Simulation summary

| Formula | Case | Functional | Remark | Result |
|---|---|---|---|---|
| hydrogen-doped α-Ga2O3, R-3c, with H substituting for 1.04% of the O atoms (6.5×10²⁰ /cm³) | periodically repeated neutral dopants, lattice constants fixed at the undoped r2SCAN values, no SOC | LAK on r2SCAN geometries | the same calculation in HSE06 missed its lab check | computed doping-induced band gap change between the host-like band edges 0.083 eV |
| m-HfO2 | H-Nb pair (H(i)–Nb(Hf)), most favourable atomic arrangement for each defect charge | r2SCAN meta-GGA | not checked against measurements | (+1/0) level relative to the valence band maximum 2.58 eV; d(ET − EV)/dp, +1/0 level 0 meV/GPa; d[EC − ε(+1/0)]/dP 6 meV/GPa |